Calculated properties

When Na4 Se4 Sn1 (P-421c) is calculated with r2SCAN+SOC, the spin-orbit-induced spin splitting in the valence band is 0.00 meV, the valence-band spin-splitting coefficient α is 0.08 eV Å and the conduction-electron spin splitting is 0.00 meV.
We ran r2SCAN+SOC on H1 Rb1 Te1 (Amm2) and found that its spin-orbit-induced spin splitting in the valence band is 0.00 meV and its conduction-electron spin splitting is 1 meV.
We ran r2SCAN+SOC on Ba1 Cl4 Zn1 (Pbcn) and found that its spin-orbit-induced spin splitting in the valence band is 0.00 meV, its valence-band spin-splitting coefficient α is 0.00 eV Å, its conduction-electron spin splitting is 0.00 meV and its spin-splitting strength α in the conduction band is 0.00 eV Å.
When Mg3 P3 Y1 (P63/mmc) is calculated with r2SCAN+SOC, the spin-orbit-induced spin splitting in the valence band is 0.00 meV, the valence-band spin-splitting coefficient α is 0.00 eV Å, the conduction-electron spin splitting is 0.00 meV and the spin-splitting strength α in the conduction band is 0.00 eV Å.
We ran r2SCAN+SOC on Cl1 Cs3 O4 Te1 (P-43m) and found that its spin-orbit-induced spin splitting in the valence band is 1 meV and its conduction-electron spin splitting is 0.00 meV.
We ran r2SCAN+SOC on As2 O1 S2 (P-1) and found that its spin-orbit-induced spin splitting in the valence band is 0.00 meV, its valence-band spin-splitting coefficient α is 0.00 eV Å, its conduction-electron spin splitting is 0.00 meV and its spin-splitting strength α in the conduction band is 0.00 eV Å.
When Ba1 Ga1 N1 O1 (Pca21) is calculated with r2SCAN+SOC, the spin-orbit-induced spin splitting in the valence band is 0.00 meV, the conduction-electron spin splitting is 0.00 meV and the spin-splitting strength α in the conduction band is 0.05 eV Å.
We ran r2SCAN+SOC on Ba3 Nb6 O26 Si4 (P-62m) and found that its spin-orbit-induced spin splitting in the valence band is 1 meV and its conduction-electron spin splitting is 0.00 meV.
When C9H9NO2 (P-1) is calculated with r2SCAN+SOC, the spin-orbit-induced spin splitting in the valence band is 0.00 meV, the valence-band spin-splitting coefficient α is 0.00 eV Å, the conduction-electron spin splitting is 0.00 meV and the spin-splitting strength α in the conduction band is 0.00 eV Å.
We ran r2SCAN+SOC on C2H9AgN2O2 (P21/c) and found that its spin-orbit-induced spin splitting in the valence band is 0.00 meV, its valence-band spin-splitting coefficient α is 0.00 eV Å, its conduction-electron spin splitting is 0.00 meV and its spin-splitting strength α in the conduction band is 0.00 eV Å.
We ran r2SCAN+SOC on C2HAgN4O2 (P21/c) and found that its spin-orbit-induced spin splitting in the valence band is 0.00 meV, its valence-band spin-splitting coefficient α is 0.00 eV Å, its conduction-electron spin splitting is 0.00 meV and its spin-splitting strength α in the conduction band is 0.00 eV Å.
When Li4 N3 Ta1 (Ibca) is calculated with r2SCAN+SOC, the spin-orbit-induced spin splitting in the valence band is 0.00 meV, the valence-band spin-splitting coefficient α is 0.00 eV Å, the conduction-electron spin splitting is 0.00 meV and the spin-splitting strength α in the conduction band is 0.00 eV Å.
When Ag1 K1 La2 S4 (Cmcm) is calculated with r2SCAN+SOC, the spin-orbit-induced spin splitting in the valence band is 0.00 meV, the valence-band spin-splitting coefficient α is 0.00 eV Å, the conduction-electron spin splitting is 0.00 meV and the spin-splitting strength α in the conduction band is 0.00 eV Å.
When RbPtAtO6 (P312) is calculated with r2SCAN+SOC, the spin-orbit-induced spin splitting in the valence band is 110 meV and the conduction-electron spin splitting is 260 meV.
When (C4H10N2)(C6H6O2) (P-1) is calculated with r2SCAN+SOC, the spin-orbit-induced spin splitting in the valence band is 0.00 meV, the valence-band spin-splitting coefficient α is 0.00 eV Å, the conduction-electron spin splitting is 0.00 meV and the spin-splitting strength α in the conduction band is 0.00 eV Å.
We ran r2SCAN+SOC on Na1 Pa1 S6 Sc2 (R3) and found that its spin-orbit-induced spin splitting in the valence band is 18 meV, its valence-band spin-splitting coefficient α is 0.22 eV Å and its conduction-electron spin splitting is 69 meV.